GGA-PBEsol run on orthorhombic PbCl2, uniaxial [100] strain of -1.6% finished: E_strained − E_unstrained = 0.639 meV/atom, σ (uniaxial, tension positive) = -0.501 GPa
MACE-MPA-0 (machine-learned potential) run on Be2Zn2STe3 [Cm], +3% (001) biaxial strain finished: E_strained − E_unstrained = 11.85 meV/atom, mean in-plane stress σ∥ (positive = tensile) = 2.611 GPa
GGA-PBEsol run on Ba2SrTi3O9 [Cmmm], -1% (001) biaxial strain finished: E_strained − E_unstrained = 3.100 meV/atom, mean in-plane stress σ∥ (positive = tensile) = -3.837 GPa
PET-MAD-S 1.6 (machine-learned potential) run on LiCaAlP2 [Pmmm], -1.5% (001) biaxial strain finished: E_strained − E_unstrained = 1.981 meV/atom, mean in-plane stress σ∥ (positive = tensile) = -0.890 GPa
DFT-LDA run on 2H-WSe2 [P63/mmc], +3.6% biaxial strain in the (0001) plane finished: E_strained − E_unstrained = 35.38 meV/atom, mean in-plane stress σ∥ (positive = tensile) = 7.838 GPa
rigid-ion Morse (force field) run on ordered Sn0.75Ge0.25O2 [Immm], shear strain of +0.75% between the [010] and [100] directions finished: E_strained − E_unstrained = 0.314 meV/atom, stress in shear = 1.184 GPa
GGA-PBEsol run on In4Al2P3Sb3 [Cm], -1.5% (001) biaxial strain finished: E_strained − E_unstrained = 4.462 meV/atom, mean in-plane stress σ∥ (positive = tensile) = -1.729 GPa
PBE+D3(BJ) run on TlIn2P3 [P3m1], +1.5% uniaxial strain along [1-100] finished: E_strained − E_unstrained = 1.354 meV/atom, σ (uniaxial, tension positive) = 1.129 GPa
PET-OMAD-S (machine-learned potential) run on MoSi4C5 [P3m1], +2.4% uniaxial strain along [11-20] finished: E_strained − E_unstrained = 6.456 meV/atom, σ (uniaxial, tension positive) = 7.756 GPa
non-SCC DFTB (tight binding) run on C [Fd-3m], uniaxial [001] strain of -2% finished: E_strained − E_unstrained = 7.697 meV/atom, σ (uniaxial, tension positive) = -21.74 GPa
PET-OMat-S (machine-learned potential) run on CaMnSSe [Cm], uniaxial [100] strain of +0.8% finished: E_strained − E_unstrained = 0.318 meV/atom, σ (uniaxial, tension positive) = 0.553 GPa
PBE+D3(BJ) run on In3GaSe3S [P3m1], (0001) biaxial strain, ε∥ = -4.5%, ε⊥ = 0 finished: E_strained − E_unstrained = 38.27 meV/atom, mean in-plane stress σ∥ (positive = tensile) = -5.244 GPa